Calculated properties

PBEsol ΔSCF on r2SCAN+rVV10 geometries predicts that a surface Ru atom (bonded to 9 Ru, and to I of the adsorbate; 1.2 Å below the adsorbate-free surface's top heavy atom; one of 5 alike) beside reacted TiI4 (split into ITi (on O and Ru) and 3 × I (on Ru)) on Ru(0001)-(2×2) with 0.25 ML of O in hcp sites (adsorbed at a surface density of 0.99 × 10¹⁴ per cm²) (remark: its lab check passed, but had no case like this; other products may be lower) has a binding energy of the Ru 3d5/2 photoemission line (zero at the Fermi level, calibrated using one measured line) of 279.71 eV and a Ru 3d5/2 chemical shift referenced to the substrate's own Ru 3d5/2 line of -0.28 eV.

HSE06 on r2SCAN geometries gives Zr on Si's site at the single Shockley stacking fault (4,2) on (0001) in SiC (space group P63mc) (6H polytype, Zhdanov numbers counted towards the Si face, charge 0) (remark: not checked against measurements) a ΔE_seg (site adjacent to the fault plane, nearest position, negative = segregation favored) of 0.207 eV and an E_seg at the most stable site near the fault, negative for binding of -0.012 eV.

ωB97M-V//r2SCAN+rVV10 predicts that the reaction Ru(tmm)(CO)3 → Ru(tmm)(CO)2* + CO (Ru(tmm)(CO)3 = tricarbonyl(trimethylenemethane)ruthenium) at a full inhibitor layer of benzotriazole (bound by benzotriazole + OH* → C6H4N3* + H2O; 2.1 per nm²), less one molecule per cell, on a-SiO2 (4.1 OH/nm²) (cell footprint 1.45 nm²) (remark: not checked against measurements; a lower path may exist; from a constrained structure, not a true saddle; one patch of a glass that a learned potential made; the reference layer relaxed to a lower form; the slab has a lower form) has an apparent activation energy relative to the separated reactants of 1.26 eV, an activation barrier from the adsorbed state of 2.05 eV and a transition-state energy difference between the inhibited and uninhibited surfaces (inhibited − uninhibited, each at its best site) of 0.42 eV.

DFT-PBEsol predicts that the band of the wag of SiH2 bonded to Cl and Si (one mode per cell) at the reacting site after the step SiH2Cl2(g) → SiH2Cl* + Cl* (at the two atoms of one dimer (bare Si and bare Si)) on (001) face of silicon (2×1 structure, rest of the surface covered with H) (cell covering 2.4 square nanometres) (remark: the product may have lower forms) has a harmonic frequency of 754 cm-1.